Simulation summary

Compound  System  Method  Remark  Result
Ru(0001) with 1 ML of H in fcc sites  Si atom (bonded to 3 H, and to 3 Ru of the surface) of intact adsorbed SiH2, coverage 0.99 per nm²  r2SCAN ΔSCF on r2SCAN+rVV10 geometries  not checked against measurements; a bond of the surface opens  core-level Si 2p3/2 binding-energy shift (relative to Si bonded to 2 H in gaseous SiH2, after adding the adsorbate-free surface's work function) -3.71 eV; initial-state part of the Si 2p3/2 shift (relative to Si bonded to 2 H in gaseous SiH2, after adding the adsorbate-free surface's work function) 0.24 eV; final-state (screening) part of the Si 2p3/2 shift (relative to Si bonded to 2 H in gaseous SiH2, after adding the adsorbate-free surface's work function) -3.95 eV
bare monoclinic HfO2(001)  Si atom (in H7NSi3; bonded to 2 H and N, and to O of the surface; one of 2 alike) of reacted trisilylamine (split into H8NSi3 (on Hf and O) and H (on Hf)), coverage 0.95 per nm²  HSE06 ΔSCF on r2SCAN+rVV10 geometries  not checked against measurements; the surface is metastable, as it has a lower form; other products may be lower  core-level Si 2p3/2 binding-energy shift (relative to Si bonded to 3 H and N in gaseous SiH3(NSi2H6)) -0.13 eV
amorphous Si3N4 slab terminated by NH2 (4.3 nm⁻²) and NH (4.3 nm⁻²)  Si atom (in a molecule with no bond to the surface; bonded to 2 N and 2 C) of intact adsorbed SiMe2(NMe2)2, coverage 0.86 per nm²  HSE06 ΔSCF on r2SCAN+rVV10 geometries  not checked against measurements; one small patch, and a learned potential made the glass; the surface is metastable, as it has a lower form  core-level Si 2p3/2 binding-energy shift (relative to Si bonded to 2 N and 2 C in gaseous SiMe2(NMe2)2) -0.58 eV